DFT results

formula	symmetry	theory	high-frequency dielectric constant ε∞ (r2SCAN)
wurtsalt ZnZrN2	#156	DFT-r2SCAN	7.95
La3GaO6	#36	DFT-r2SCAN	4.02
HfNbONS2	#4	DFT-r2SCAN	9.35
BiAuO3	#57	DFT-r2SCAN	7.01